First-principles data

r2SCAN with HSE06 band edges gives a sulfur-for-phosphorus substitution in IrSbP in #14 (remark: further charges may be stable) a (+1/−1) level relative to the valence band maximum of 1.03 eV and a (+1/−1) level's depth below the conduction band minimum of 0.43 eV.
r2SCAN+rVV10 with HSE06 band edges predicts that K vacancy in KLaS2 in R-3m (remark: further charges may be stable) has a ZPL position for electron capture by a center of charge 0 of 2.91 eV, a relaxation energy E_rel (electron capture, initial charge 0) of 0.54 eV, a mean phonon energy ħω for electron capture at q = 0 of 23 meV, a lower bound on the Huang–Rhys factor S for electron capture in charge state 0 of 23.0, a classical electron capture barrier ΔE_b (initial charge 0) of 2.60 eV and an E_em (radiative e⁻ capture, initial charge 0) of 2.37 eV.
r2SCAN+rVV10 predicts that the (001) Ba2SiTe2Se2 surface in #11 (Ba termination above Te, from the bulk band edges) has an electron affinity (EA) of 2.06 eV.
r2SCAN+rVV10 with HSE06 band edges gives Mg on In's site in Ag2InGaTe4 in I-4 a (0/−1) level relative to the valence band maximum of 0.04 eV and a (0/−1) level's depth below the conduction band minimum of 1.09 eV.